DFT results

the gas-phase insertion Ti(CH3)Cl3 + SiH2 → Ti(SiH2Cl)(CH3)Cl2 / ωB97X-D3(BJ) / ΔS_rxn at 298 K and 1 bar -140.5 J/(mol K) / reaction zero-point energy change ΔE_ZPE 13.2 kJ mol⁻¹
the gas-phase ligand exchange PtCl2(CO)2 + BH3 → PtHCl(CO)2 + BH2Cl / ωB97X-D3(BJ) / ΔS_rxn at 298 K and 1 bar 27.8 J/(mol K) / reaction zero-point energy change ΔE_ZPE 3.9 kJ mol⁻¹
gas-phase oxidative-addition pathway from Co(CO)₂(NO) + CH₄ to CoH(CH₃)(CO)₂(NO) / ωB97X-D3(BJ) (remark: spin-contaminated; a species has a lower, rearranged form; the path may end in a higher isomer of the product) / ΔS_rxn at 298 K and 1 bar -149.1 J/(mol K) / reaction zero-point energy change ΔE_ZPE 2.7 kJ mol⁻¹
addition channel of the gas-phase MoO₂I₂ + H₂ reaction leading to Mo(OH)₂I₂ / ωB97X-D3(BJ) / ΔS_rxn at 298 K and 1 bar -89.8 J/(mol K) / reaction zero-point energy change ΔE_ZPE 25.4 kJ mol⁻¹
gas-phase oxidative addition Ru(C2H5)Cp(CO) + H2O → RuH(C2H5)Cp(OH)(CO) / ωB97X-D3(BJ) (remark: a species has a lower, rearranged form) / ΔS_rxn at 298 K and 1 bar -148.0 J/(mol K) / reaction zero-point energy change ΔE_ZPE 7.7 kJ mol⁻¹
gas-phase reaction HfI4 + SiH3NHSiH3 → Hf(N(SiH3)2)I3 + HI, second reactant: a molecular model of an imide bridge; surface modeled: silicon nitride / ωB97X-D3(BJ) (remark: the new group bends back onto the metal, which a surface may not allow) / ΔS_rxn at 298 K and 1 bar -24.8 J/(mol K) / reaction zero-point energy change ΔE_ZPE -10.9 kJ mol⁻¹
gas-phase oxidative addition IrCp(CO) + NH3 → IrH(NH2)Cp(CO) / ωB97X-D3(BJ) / ΔS_rxn at 298 K and 1 bar -162.7 J/(mol K) / reaction zero-point energy change ΔE_ZPE 5.4 kJ mol⁻¹
gas-phase abstraction Cu(iPr-amd) + Cl → Cu(CH3CH(CH3)NC(CH3)NC(CH3)CH3) + HCl, iPr-amd: N,N'-diisopropylacetamidinate / ωB97X-D3(BJ) / ΔS_rxn at 298 K and 1 bar 18.4 J/(mol K) / reaction zero-point energy change ΔE_ZPE -15.7 kJ mol⁻¹
gas-phase reaction SiCl(CH3)3 + SiH(OSiH3)3 → Si(CH3)3(Si(OSiH3)3) + HCl, second reactant: a molecular model of a hydride; surface modeled: silica / ωB97X-D3(BJ) / ΔS_rxn at 298 K and 1 bar -15.6 J/(mol K) / reaction zero-point energy change ΔE_ZPE -7.7 kJ mol⁻¹
gas-phase SiH₂Cl₂ oxidative addition at the rhodium center of [Rh(acac)(CO)] affording [Rh(SiH₂Cl)(acac)Cl(CO)], acac: acetylacetonate / ωB97X-D3(BJ) / ΔS_rxn at 298 K and 1 bar -176.4 J/(mol K) / reaction zero-point energy change ΔE_ZPE 4.5 kJ mol⁻¹
gas-phase reaction MoO2Br2 + Si(NH2)4 → MoO(OSi(NH2)3)(NH2)Br2, second reactant: a molecular model of an amino group; surface modeled: silicon nitride / ωB97X-D3(BJ) (ωB97X-V for some structures) (remark: the new group bends back onto the metal, which a surface may not allow) / ΔS_rxn at 298 K and 1 bar -171.7 J/(mol K) / reaction zero-point energy change ΔE_ZPE 4.5 kJ mol⁻¹
the gas-phase addition VOCl3 + NH3 → V(NH2)(OH)Cl3 / ωB97X-D3(BJ) / ΔS_rxn at 298 K and 1 bar -137.6 J/(mol K) / reaction zero-point energy change ΔE_ZPE 4.6 kJ mol⁻¹
gas-phase reaction Ru(cyclo[CHCHCHCHN])(EtCp) + Si(OH)4 → Ru(OSi(OH)3)(EtCp) + cyclo[CHCHCHCHNH], second reactant: a molecular model of a silanol, in a model with no Si-H; surface modeled: silica / ωB97X-D3(BJ) (remark: the new group bends back onto the metal, which a surface may not allow) / ΔS_rxn at 298 K and 1 bar 7.9 J/(mol K) / reaction zero-point energy change ΔE_ZPE 1.8 kJ mol⁻¹
gas-phase oxidative addition MoCp(CO)(NO) + SiH4 → MoH(SiH3)Cp(CO)(NO) / ωB97X-D3(BJ) (ωB97X-V for some structures) (remark: the bond is only partly broken in the product) / ΔS_rxn at 298 K and 1 bar -151.7 J/(mol K) / reaction zero-point energy change ΔE_ZPE 8.7 kJ mol⁻¹
the gas-phase oxidative addition Ru(CO)4 + H2O → RuH(OH)(CO)4 / ωB97X-D3(BJ) / ΔS_rxn at 298 K and 1 bar -149.3 J/(mol K) / reaction zero-point energy change ΔE_ZPE 4.0 kJ mol⁻¹
the gas-phase silylation CrO2Cl2 + SiH4 → CrO2(SiH3)Cl + HCl / ωB97X-D3(BJ) (remark: a species has a lower, rearranged form) / ΔS_rxn at 298 K and 1 bar 21.9 J/(mol K) / reaction zero-point energy change ΔE_ZPE -3.5 kJ mol⁻¹
the gas-phase reaction MoO2Br2 + SiCl(OSiH3)3 → MoO(OSi(OSiH3)3)Br2Cl, second reactant: a molecular model of a chloride; surface modeled: silica / ωB97X-D3(BJ) (remark: the new group bends back onto the metal, which a surface may not allow) / ΔS_rxn at 298 K and 1 bar -224.6 J/(mol K) / reaction zero-point energy change ΔE_ZPE 7.0 kJ mol⁻¹
reaction of ZrCl₄ with CH₃OH to form Zr(CH₃O)Cl₃ and HCl in the gas phase / ωB97X-D3(BJ) / ΔS_rxn at 298 K and 1 bar -2.8 J/(mol K) / reaction zero-point energy change ΔE_ZPE -10.6 kJ mol⁻¹
gas-phase oxidative-addition pathway from IrCl(CO)₂ + H₂ to IrH₂Cl(CO)₂ / ωB97X-D3(BJ) / ΔS_rxn at 298 K and 1 bar -126.1 J/(mol K) / reaction zero-point energy change ΔE_ZPE 17.3 kJ mol⁻¹
gas-phase reaction between InF₃ and SiCl₂ yielding the insertion product In(SiCl₂F)F₂ / ωB97X-D3(BJ) / ΔS_rxn at 298 K and 1 bar -153.1 J/(mol K) / reaction zero-point energy change ΔE_ZPE 7.9 kJ mol⁻¹
gas-phase abstraction Pt(MeCp)(CH3)3 + H → Pt(MeCp)(CH2)(CH3)2 + H2 / ωB97X-D3(BJ) / ΔS_rxn at 298 K and 1 bar 20.9 J/(mol K) / reaction zero-point energy change ΔE_ZPE -10.3 kJ mol⁻¹
gas-phase reaction Hf(N(CH3)2)3Cp + C6H5OH → Hf(OC6H5)(N(CH3)2)2Cp + HN(CH3)2, second reactant: a molecular model of a phenolic hydroxyl; surface modeled: an oxidised carbon mask, or a resist / ωB97X-D3(BJ) / ΔS_rxn at 298 K and 1 bar -7.4 J/(mol K) / reaction zero-point energy change ΔE_ZPE 2.2 kJ mol⁻¹
gas-phase ligand exchange Ru(CH3)Cp(CO)2 + AlH3 → RuHCp(CO)2 + AlH2(CH3) / ωB97X-D3(BJ) / ΔS_rxn at 298 K and 1 bar 30.5 J/(mol K) / reaction zero-point energy change ΔE_ZPE 1.3 kJ mol⁻¹
reaction of Si(CH₃)₄ with SiH₄ to form CH₃Si(CH₃)₂SiH₃ and CH₄ in the gas phase / ωB97X-D3(BJ) / ΔS_rxn at 298 K and 1 bar 18.1 J/(mol K) / reaction zero-point energy change ΔE_ZPE 4.5 kJ mol⁻¹